- orthorhombic AlCoMnB2 in #38: SevenNet-l3i5 (machine-learned potential) volume 9 Å³/atom